Simulation summary

formula, space group, system, functional, ΔEf [eV per atom], measured
CaMo2O4, Fd-3m, -, r²SCAN+U, -2.4, -
HgMn₂Sn, P4/mmm, -, r²SCAN+rVV10, 0.0, -
CuMoO₄, I4₁md, -, r²SCAN+U, -1.4, "CuMoO4 (P-1): formation enthalpy -225 kcal/mol, or -1.63 eV/atom (298 K)"
α-KrF2, I4/mmm, -, r²SCAN+rVV10, -0.2, KrF2 (solid): formation enthalpy 15.5 kJ/mol (298 K)
Be₂C₆LaLiO₁₈Sr₂, C2, -, r2SCAN meta-GGA, -2.2, -
Al₅NaPSr₂, Imm2, spin-restricted, r2SCAN meta-GGA, -0.3, -
MnS, P4/nmm, -, HSE06 hybrid DFT, -1.1, MnS (Fm-3m): formation enthalpy -205 kJ/mol (298 K)
CFeO₄Tl, Pbcm, -, r²SCAN+U, -1.4, -
Sc3TiMnP5, R-3m, -, r²SCAN+rVV10, -1.4, -
Cu₂Ga₂O₅, P1̄, -, r2SCAN meta-GGA, -1.5, -
BaMnSe2, Pnma, -, r2SCAN meta-GGA, -1.7, -
NiSb3O6, P1, -, r²SCAN+U+rVV10, -1.4, -
Mg5CrAs4, P-3m1, -, r²SCAN+rVV10, -0.6, -
Al₂MoO₆, P4₂/mnm, -, r2SCAN meta-GGA, -2.7, -
Ca₃O₅Ti, P2₁, spin-restricted, r2SCAN meta-GGA, -3.3, -
As₃Fe₂Ta, P6̄m2, -, r²SCAN+rVV10, -0.2, -
La₂Mg₃N₄, P6₃/mmc, -, r2SCAN meta-GGA, -1.1, -
In₂Mo₃N₆, P6₃/mcm, -, r2SCAN meta-GGA, -0.3, -
Ge₃N₄W, P1̄, -, r2SCAN meta-GGA, -0.2, -
MoO₆Zr₂, P2₁/c, -, r2SCAN meta-GGA, -3.1, -
chalcopyrite AlCuTe₂, -, -, r²SCAN+rVV10, -0.4, -
V3Cr3Ge2, R3m, -, r2SCAN meta-GGA, -0.2, -
MnO₅Sr₃, P4/nmm, -, r²SCAN+U, -2.8, -
N₂OSr₄, P2₁/c, -, r2SCAN meta-GGA, -1.3, -
AlLaMnO₄, Pca2₁, -, r²SCAN+U, -3.1, -
AlO₅ScTi, Pbca, -, r2SCAN meta-GGA, -3.5, -
Ni₃O₅Ti, P1, -, r²SCAN+U, -1.9, -
O₆Ru₂W, Pmn2₁, -, r²SCAN+U, -1.5, -
CoFeGe₂, P2₁, -, r2SCAN meta-GGA, 0.0, -
W3Be4B4, Immm, -, r2SCAN meta-GGA, -0.2, -
CaNaO₄V, Cmcm, -, r2SCAN meta-GGA, -2.8, -
Ba2Al2Te5, C2/c, -, r2SCAN meta-GGA, -1.3, -